{"formula": "YGe", "sg": "Pnma", "case": "(100) facet, 3.9 Å thin film", "xc": "TM", "remark": "doubtful: it includes the strain energy of another functional's geometry", "surface energy [J m⁻²]": 1.84}
{"formula": "Cs₂NaCrF₆", "sg": "Fm3̄m", "case": "(110) facet, 12.2 Å thin film", "xc": "HSE06 hybrid DFT", "surface energy [J m⁻²]": 0.35}
{"formula": "IrTe₅", "sg": "C2/m", "case": "(010) facet, 6.1 Å thin film", "xc": "HSE06 hybrid DFT", "remark": "doubtful: it includes the strain energy of another functional's geometry", "surface energy [J m⁻²]": 0.53}
{"formula": "GaAl4P2As3", "sg": "I-4m2", "case": "(100) surface, 7.9 Å film", "xc": "DFT (PBEsol)", "surface energy [J m⁻²]": 0.85}
{"formula": "TaNbCo2", "sg": "P21/m", "case": "(010) surface, 3.9 Å film", "xc": "r2SCAN meta-GGA", "surface energy [J m⁻²]": 2.65}
{"formula": "Ba₂As", "sg": "I4/mmm", "case": "(100) facet, 9.8 Å thin film", "xc": "r2SCAN meta-GGA", "surface energy [J m⁻²]": 0.29}
{"formula": "BeZnSe₂", "sg": "Pmn2₁", "case": "(010) facet, 7.6 Å thin film", "xc": "r²SCAN+rVV10", "remark": "doubtful: it includes the strain energy of another functional's geometry", "surface energy [J m⁻²]": 0.60}
{"formula": "La₂PAs", "sg": "R3̄m", "case": "(112̄0) facet, 4.3 Å thin film", "xc": "DFT (PBEsol)", "surface energy [J m⁻²]": 1.04}
{"formula": "MoNi8", "sg": "I4/mmm", "case": "(100) surface, 7.4 Å film", "xc": "r2SCAN meta-GGA", "remark": "doubtful: it includes the strain energy of another functional's geometry", "surface energy [J m⁻²]": 2.44}
{"formula": "ScRh₆Ga₅", "sg": "Cmmm", "case": "(010) facet, 19.2 Å thin film", "xc": "DFT (PBEsol)", "surface energy [J m⁻²]": 1.62}
{"formula": "Pd5Sn", "sg": "C2/m", "case": "(100) surface, 4.1 Å film", "xc": "r2SCAN meta-GGA", "surface energy [J m⁻²]": 1.67}
{"formula": "W₅RuIr₄", "sg": "P4/mmm", "case": "(110) facet, 7.8 Å thin film", "xc": "HSE06 hybrid DFT", "remark": "doubtful: it includes the strain energy of another functional's geometry", "surface energy [J m⁻²]": 3.83}
{"formula": "Ag5Al", "sg": "P-62m", "case": "(10-10) surface, 8.6 Å film", "xc": "r²SCAN-L", "remark": "doubtful: it includes the strain energy of another functional's geometry", "surface energy [J m⁻²]": 0.97}
{"formula": "MoN₂", "sg": "P6̄m2", "case": "(112̄0) facet, 14.4 Å thin film", "xc": "r2SCAN meta-GGA", "surface energy [J m⁻²]": 3.27}
{"formula": "RhPtGe2", "sg": "Pmn21", "case": "(010) surface, 5.5 Å film", "xc": "HSE03", "remark": "doubtful: it includes the strain energy of another functional's geometry", "surface energy [J m⁻²]": 1.95}
{"formula": "BaCuSF", "sg": "P4/nmm", "case": "(100) facet, 4.0 Å thin film", "xc": "HSE06 hybrid DFT", "surface energy [J m⁻²]": 0.54}
{"formula": "ZnReF₆", "sg": "R3̄", "case": "(112̄0) facet, 7.8 Å thin film", "xc": "HISS", "remark": "doubtful: it includes the strain energy of another functional's geometry", "surface energy [J m⁻²]": 0.77}
{"formula": "Co₂Ga₂Ge", "sg": "P3̄m1", "case": "(101̄0) facet, 6.8 Å thin film", "xc": "WC", "remark": "doubtful: it includes the strain energy of another functional's geometry", "surface energy [J m⁻²]": 1.92}
{"formula": "double perovskite La₂NiPtO₆", "case": "(010) facet, 11.3 Å thin film", "xc": "r²SCAN+rVV10", "remark": "doubtful: it includes the strain energy of another functional's geometry", "surface energy [J m⁻²]": 1.73}
{"formula": "Ca₃Zn₂Ga", "sg": "P4/mmm", "case": "(110) facet, 7.6 Å thin film", "xc": "DFT (PBEsol)", "surface energy [J m⁻²]": 0.80}
{"formula": "SrTiSb₂", "sg": "R3̄m", "case": "(112̄0) facet, 8.2 Å thin film", "xc": "r2SCAN meta-GGA", "surface energy [J m⁻²]": 0.67}
{"formula": "Ca3Ga4Al2", "sg": "C2/m", "case": "(010) surface, 6.6 Å film", "xc": "SevenNet-0 (machine-learned potential)", "surface energy [J m⁻²]": 0.76}
{"formula": "W4Pt5Cu", "sg": "P4/mmm", "case": "(110) surface, 7.7 Å film", "xc": "MACE-MPA-0 (machine-learned potential)", "surface energy [J m⁻²]": 2.33}
{"formula": "AgZnGaTe₃", "sg": "Cm", "case": "(010) facet, 8.7 Å thin film", "xc": "HSE12", "remark": "doubtful: it includes the strain energy of another functional's geometry", "surface energy [J m⁻²]": 0.22}
{"formula": "Sc₃ZnAl₂", "sg": "P4/mmm", "case": "(110) facet, 9.3 Å thin film", "xc": "DFT-LDA", "remark": "doubtful: it includes the strain energy of another functional's geometry", "surface energy [J m⁻²]": 1.57}
{"formula": "NiAg₂Al₅", "sg": "R3m", "case": "(112̄0) facet, 5.7 Å thin film", "xc": "HSE06 hybrid DFT", "remark": "doubtful: it includes the strain energy of another functional's geometry", "surface energy [J m⁻²]": 0.97}
{"formula": "Pb₃CdSnTe₅", "sg": "Cm", "case": "(010) facet, 6.7 Å thin film", "xc": "HISS", "remark": "doubtful: it includes the strain energy of another functional's geometry", "surface energy [J m⁻²]": 0.37}
{"formula": "YSc₂Pd₄Zn", "sg": "R3̄m", "case": "(112̄0) facet, 11.4 Å thin film", "xc": "r2SCAN meta-GGA", "surface energy [J m⁻²]": 1.25}
{"formula": "HfPtPd₂", "sg": "I4/mmm", "case": "(100) facet, 7.9 Å thin film", "xc": "BEEF-vdW", "remark": "doubtful: it includes the strain energy of another functional's geometry", "surface energy [J m⁻²]": 1.89}
{"formula": "Sc₅Ir₄In", "sg": "P4/mmm", "case": "(110) facet, 4.4 Å thin film", "xc": "vdW-DF2", "remark": "doubtful: it includes the strain energy of another functional's geometry", "surface energy [J m⁻²]": 1.14}
{"formula": "CoCu₂Al₃", "sg": "P3m1", "case": "(112̄0) facet, 6.8 Å thin film", "xc": "r2SCAN meta-GGA", "surface energy [J m⁻²]": 1.47}
{"formula": "Sc₄Zr₅", "sg": "I4/mmm", "case": "(110) facet, 6.7 Å thin film", "xc": "r²SCAN+D3(BJ)-ATM", "surface energy [J m⁻²]": 1.39}